Within PBEsol ΔSCF on r2SCAN+rVV10 geometries, a surface Co atom (bonded to 9 Co, and to N and F of the adsorbate; 0.3 Å above the adsorbate-free surface's top heavy atom) beside reacted NF3 (split into N (on Co) and 3 × F (on Co)) on bare Co(0001) (coverage 1.19 per nm²) (remark: its lab check passed, but had no case like this; other products may be lower; about the mean of a spin-split line) is found to have a core-level Co 2p3/2 binding-energy shift (relative to the substrate's own line) of -0.19 eV.
Within RPBE ΔSCF on r2SCAN+rVV10 geometries, a surface Co atom (bonded to 7 Si, and to Cl of the adsorbate; 0.5 Å below the adsorbate-free surface's top heavy atom) beside reacted SiHCl3 (split into Cl2Si (on Co and Si), H (on Si) and Cl (on Co and Si)) on adsorbate-free (111) surface of CoSi2 with Si/Co/Si as its top three atomic layers (adsorbed at an areal density of 0.91/nm²) (remark: its lab check passed, but had no case like this; other products may be lower) is found to have a core-level Co 2p3/2 binding-energy shift (relative to the substrate's own line) of -0.30 eV.